DFT results

Within r2SCAN shifted to the HSE06 gap, NaBiCd2F8 (I4/mmm) is found to have a refractive index at 589 nm (across c) of 1.65 and a refractive index at 589 nm (along c) of 1.66. Ba$_{6}$RhAu (C2/m) was studied in r2SCAN+rVV10, where its mean Bader basin volume (Ba) equals 50.7 Å³, its mean Bader basin volume (Rh) equals 43.5 Å³ and its mean Bader basin volume (Au) equals 48.7 Å³.